Calculated properties

According to r2SCAN+rVV10, the AlI3Cl6 (110) surface [C2/c] has a specific surface energy of 0.14 J m-2.
According to the study of a defect (r2SCAN, along one configuration coordinate), the point defect Co_Al in ordered Ga0.125Al0.875N [Cm] has a FWHM of the defect emission band at 300 K of 0.53 eV and a defect Huang-Rhys factor S of 6.3.
According to r2SCAN+rVV10, the Ca5In2Sb6 (120) surface [Pbam] has a specific surface energy of 0.80 J m-2.
According to r2SCANh, Zn8Al15CrO32 [R-3m] has a mean atomic volume of 9.4 A^3/atom.
At the DFT-r2SCAN level, the Si2BP (114) surface [I-42d] (remark: may be polar) shows a specific surface energy of 1.76 J m-2.
At the DFT-r2SCAN level, Li8Mn4O11 [P1] shows a mean atomic volume of 8.7 A^3/atom.
According to derived from a search for surface states (r2SCAN), BeAl2SiN4 [I-42m] (remark: may differ on a face or cut of like energy) has a semilocal Eg(surface)/Eg(bulk) of 78 %.
According to DFT-r2SCAN, the (10-11) surface of Sc2GeN [P63/mmc] has a specific surface energy of 1.50 J m-2.
At the r2SCAN+rVV10 level, PtGeS [Pca21] shows a calculated density of 9.79 g/cm3, an energy above the lowest-energy combination of other phases of -232 meV/atom and an E_coh of 5.11 eV/atom.
At the DFT-r2SCAN level, ZrVSi [P4/nmm] shows a calculated density of 5.77 g/cm3, an energy above the lowest-energy combination of other phases of -68 meV/atom, an E_coh of 5.81 eV/atom and an electronic density of states at the Fermi level N(EF) of 0.43 per eV per atom.
According to DFT-r2SCAN, Pt5SnP [P4/mmm] has a bulk modulus K of 220 GPa.
According to DFT-r2SCAN, ZnSc2O4 [Fd-3m] has a calculated density of 4.38 g/cm3, an energy above the lowest-energy combination of other phases of 40 meV/atom and an E_coh of 6.15 eV/atom.